LAK ΔSCF on r²SCAN geometries predicts that an In atom (with a share of the trapped electrons; neighbours O at 2.18, 2.21, 2.25 and 2.56 Å; nearest metal In at 3.06 Å; 3.71 Å from the defect) at interstitial H (charge -1; as a hydroxyl; nearest metals Ga at 2.4 Å, In at 2.8 Å, Ga at 2.9 Å, Ga at 3.1 Å and Ga at 3.4 Å) in amorphous In-Ga-O with In:Ga = 1:2 (remark: not checked against measurements; a learned potential made the glass; metals trap two of the electrons, and in HSE06 such forms are almost never as stable as charge +1; without the cell's charged background, about 0.2 eV higher per unit of positive charge) has an In 3d binding energy relative to the average for indium in the defect-free film of -0.41 eV.
LAK ΔSCF on r²SCAN geometries predicts that an In atom (neighbours O at 2.12, 2.15, 2.18, 2.21 and 2.22 Å; H at 1.80 Å; nearest metal In at 3.00 Å; 1.8 Å from the defect) at an O vacancy with one H 4.0 Å away (charge -1; as H on metal; the missing O was bonded to 4 In; the metals nearest to the vacant site are In at 1.7 Å, In at 1.9 Å, In at 2.0 Å, Zn at 3.7 Å and Ga at 3.8 Å) in amorphous mixed oxide of indium, gallium and zinc in the atomic proportions 4:1:1 (remark: not checked against measurements; a learned potential made the glass; metals trap two of the electrons, and in HSE06 such forms are almost never as stable as charge +1; without the cell's charged background, about 0.2 eV higher per unit of positive charge) has an In 3d binding energy relative to the average for indium in the defect-free film of -0.20 eV.